Calculations on the reaction O-H* + B2H6 → O-B2H5* + H2 (first ligand exchange) on hydroxylated (0001) surface of α-Al2O3 with a bridging OH density of 15.3 nm⁻² (1.37 nm² cell) with transition-state theory on rev-vdW-DF2//r2SCAN+rVV10 (remark: r2SCAN+rVV10 missed its lab check on barriers; a lower path may exist; other bonds change too) yield a decadic logarithm of the rate per available site in 1/s, from the gas phase over the barrier, at 1 Torr and 100 °C of -14.6, a decadic logarithm of the rate per available site in 1/s, from the gas phase over the barrier, at 1 Torr and 200 °C of -11.1, a decadic logarithm of the rate per available site in 1/s, from the gas phase over the barrier, at 1 Torr and 300 °C of -8.8 and a decadic logarithm of the rate per available site in 1/s, from the gas phase over the barrier, at 1 Torr and 400 °C of -7.2.

Calculations on an O atom (bonded to 3 Ga at 1.83 to 2.01 Å) in amorphous Ga2O3 (defect-free, quenched sample 4) with DFT (r2SCAN) (remark: such values missed their lab check; a learned potential made the glass) yield a ¹⁷O quadrupole coupling C_Q (eQV_zz/h) of 6.21 MHz and an electric field gradient asymmetry parameter of 0.21.